bare monoclinic ZrO2(-111), surface Zr atom (bonded to 6 O, and to N of the adsorbate; 1.1 Å below the adsorbate-free surface's top heavy atom) beside intact adsorbed NH3, coverage 0.75 per nm² by HSE06 ΔSCF on r2SCAN+rVV10 geometries (remark: its lab check passed, but had no case like this; less sure for a transition metal in a compound) => zirconium 3d5/2 core-electron binding energy shift (ΔCEBE) from the same level in the substrate 0.20 eV